Calculations on neutral V_Sn (4-fold site) in Ba2Pd4AuSn3 (P-4m2, #115) (40-atom cell, from the pure elements) with r²SCAN+SOC (remark: doubtful) yield a formation energy E_f of 1.45 eV. Calculations on a two-dimensional (2D) nanosheet of VPtSe4 with HSEsol yield a calculated largest gap near E_F of 1.220 eV, a calculated E_gap (HOMO-LUMO) of 1.220 eV and a largest atomic spin magnetic moment of 1.378 μB. With HSE, we obtain for Sn_B in CuBC4N4 (copper(I) tetracyanoborate) (P-43m, #215) (1 in 4) a calculated largest gap near E_F of 3.674 eV, a calculated E_gap (HOMO-LUMO) of 0.232 eV, a total magnetization of the cell of 1 μB and a largest atomic spin magnetic moment of 0.139 μB. With r²SCAN, we obtain for Cr substituting for Mo (12-fold site) in Mo3B2 (P4/mbm) (1 in 18) an a-axis length of 5.980 Å, a cell length c of 3.138 Å, an avg. dopant–NN distance (12 neighbors) of 2.583 Å and a relative change in volume per atom of -1.232 %.